According to r²SCAN ΔSCF on r²SCAN+rVV10 geometries, a Cl atom (bonded to Si, and to Hf of the surface; Cl-Si 2.15 Å, Cl-surface Hf 2.83 Å) of intact adsorbed Si2Cl6 on clean (-111)-oriented monoclinic HfO<sub>2</sub> surface (coverage 0.76 per nm²) (remark: its lab check passed, but had no case like this; at best metastable, as a reacted form is lower) has an E<sub>B</sub>(Cl 2p3/2) (adsorbate-free surface E<sub>vac</sub> = 0, calibrated to one experimental line) of 205.11 eV.